First-principles data

Crystal  Symmetry  Theory  Refractive index for light polarized along the b axis  n for E ∥ (θ = 84° from z, φ = 0° from x)  n for E ∥ (θ = 6° from z, φ = 180° from x)
monoclinic Al2GaO12P3  C2  r2SCAN  1.545  1.555  1.560